interstitial oxygen close to the interface of amorphous Al2O3 with the (001) face of In2O3 in the bixbyite structure, 0.0 Å into the amorphous Al2O3 from interface 2, bonded to 1 Al + 1 In + 1 O at charge +2, bonded to 4 In at charge -2; r²SCAN (remark: one site in one model; shallow levels aren't counted); stable charge state with the Fermi level at the valence band maximum of bixbyite In2O3: 2 e; equilibrium charge state (EF at the CBM of bixbyite-type In2O3): 0.00 e